Computed values

| crystal | symmetry | functional | shear modulus [GPa] | Young's modulus [GPa] |
|---|---|---|---|---|
| tetragonal LaGdBi | #139 | r²SCAN | 26 | 66 |